At the TASK level, interstitial Zn near the a-Al₂O₃/a-InGa₃Zn₂O₈ interface (4.7 Å into the amorphous InGa3Zn2O8 from interface 2, bonded to 5 O at charge +2) (remark: one site in one model; shallow levels aren't counted; includes a wider rearrangement of the stack; the defect moves or rebonds away from this site) shows a stable charge state q for any EF in the a-InGa₃Zn₂O₈ gap of 2 e.